PET-OMat-S (machine-learned potential) run on AlHgIrTi [F-43m] finished: elastic constant C11 = 153.3 GPa, elastic constant C12 = 156.5 GPa, elastic constant C44 = 44.93 GPa
DFT-HSE06 run on AsRh2SbTi2 [P-4m2] finished: energy of formation = -1.10 eV per atom
optB88-vdW run on TaRhPtMn [I-4m2] finished: net moment = 0.00 μB per atom
DFT-PBEsol run on AuIn4Pd2 [C2/m] finished: bulk modulus = 92 GPa
WC run on Bi2KMg4Sb [P4/mmm], uniaxially strained by +2.4% along [001] finished: calculated band gap = 0.74 eV
GLLB-SC run on marcasite-type iron diselenide, ε_biax = +1% in the (010) plane finished: calculated smallest direct gap = 1.565 eV
BEEF-vdW run on KLaSi2O6 [Fm-3m] finished: elastic Debye temperature = 761.9 K
RPA@r²SCAN run on CdF6Ga [R-3] finished: energy of formation = -2.07 eV per atom
DFT-r2SCAN run on BGa3N2P2 [P-4m2] finished: volume = 13.4 Å³ per atom
SevenNet-0 (machine-learned potential) run on cubic Laves phase LaRu2 (remark: without LO-TO splitting) finished: top optical phonon = 137 cm⁻¹
rev-vdW-DF2 run on Cu3Ga2Ni [P-3m1] finished: density of states within about 0.2 eV of the Fermi level = 0.517 states/eV per atom
DFT-r2SCAN run on calcium peroxide [Immm] finished: lattice constant a = 4.008 Å, lattice constant b = 4.185 Å, lattice constant c = 4.581 Å, density = 3.115 g/cm³, mean distance to the nearest neighbour = 1.805 Å, shortest distance from Ca to another atom = 2.410 Å [observed: CaO2 (I4/mmm): density 3.23 g/cm³]
DFT-PBEsol run on Ag2HgSiTe4 [I-42m] finished: volume = 30.6 Å³ per atom
PET-OMat-S (machine-learned potential) run on Ga2LaLuZr [I-4m2], under 4 GPa finished: lowest optical phonon at the zone centre (negative if imaginary) = 65.78 cm⁻¹
DFT-r2SCAN run on Ge2MoSi2V [Cm] finished: density of states within about 0.4 eV of the Fermi level = 0.338 states/eV per atom, highest zone-centre vibration of the computed cell = 355.3 cm⁻¹, energy of mixing from VMoSi4 and VMoGe4 in the C2/m structure = 31.39 meV/atom
DFT-PBEsol run on C4Nb2TaW [Pmm2] finished: elastic Debye temperature = 567.8 K
DFT-HSE06 run on Ba5O2Se4Sr [C2/m] finished: calculated band gap = 2.79 eV
DFT-r2SCAN run on Cd3HgMg2S3Te3 [P31m] finished: hole mass (harmonic mean over directions) = 0.373 m_e, highest zone-centre vibration of the computed cell = 351.0 cm⁻¹, energy of mixing from MgCdSTe and HgCdSTe in the P3m1 structure = 0.083 meV/atom
DFT-PBEsol run on BrCsI2 [R-3m] (remark: doubtful) finished: hole mass (harmonic mean over directions) = 1.493 m_e
PET-OMat-S (machine-learned potential) run on As5BIn4 [R3m] finished: elastic constant C44 = 24.55 GPa, Poisson's ratio (Hill average) = 0.319, Vickers hardness (empirical estimate) = 3.331 GPa, longitudinal speed of sound in a polycrystal = 3.965 km/s, transverse speed of sound in a polycrystal = 2.043 km/s, elastic Debye temperature = 228.3 K
DFT (LDA) run on indium(III) arsenate [I4_1/amd] finished: lowest optical phonon at the zone centre (negative if imaginary) = 44.21 cm⁻¹
HISS run on MnCo2Al [Fm-3m] (remark: doubtful: the average over energy may be far from the value at the Fermi level itself, and can even change the other way) finished: density of states within about 0.2 eV of the Fermi level = 0.236 states/eV per atom
revM11 run on Cu2InLaO4 [P2/m] finished: calculated band gap = 8.39 eV
DFT-HSE06 run on AuGaTe2 [I-42d] finished: energy of formation = -0.32 eV per atom